Calculated properties

Task: estimate the HSE06 result for triclinic In₃Ga₃TeSe₅Cl₆ (P1, no. 1).
Answer: V/N 31.8 Å³ per atom

Task: estimate the r2SCAN result for orthorhombic Nb₂B (Cmcm, no. 63).
Answer: V/N 13.7 Å³ per atom

Q: What does r2SCAN+rVV10 give for orthorhombic Hf₂(O₂)F₆ (Cmmm, no. 65)?
A: The heat of formation is -3.41 eV per atom.

Task: estimate the DD-RSH-CAM result for orthorhombic B₂S₃ (boron sulfide) (Imm2, no. 44).
Answer: calculated lowest direct band-to-band transition energy minus band gap in DD-RSH-CAM 0.00 eV

Task: estimate the r2SCAN+rVV10 result for monoclinic PbAs₂Te₄(201̄) (C2/m, no. 12).
Answer: surface energy 0.30 J/m²

Q: What does r2SCAN give for Pt12Ga3Sb (P4/mmm)?
A: The principal plasma energy ratio ħω_p,mid/ħω_p,max is 1, the flat-surface solar absorptance is 41 %, the daylight transmittance at a film thickness of 200 nm is 0.00 %, the −Re(ε)/Im(ε) at a wavelength of 555 nm is 0.00, the 555 nm reflectivity is 61 % and the reflectance difference between polarizations at 555 nm is 4 points.

Q: What does r2SCAN+rVV10 give for monoclinic SnAs (tin arsenide) (C2/m, no. 12)?
A: The bulk elastic modulus is 34 GPa.

Q: What does r2SCAN give for the (110) surface of Fe3Rh (Fm-3m)?
A: The surface energy is 2.41 J/m².